DFT results

r2SCAN + SOC gives CaCo6Ga6 (space group Immm) an orbital moments (spins along b, Ca) of -0.001 μB and an orbital moments (spins along c, Ca) of -0.003 μB.
r²SCAN gives Ag2ZnO4 (space group I41/a) a hole mass (in the ab plane) of 2.0 m_e and a hole mass (along c) of 10 m_e.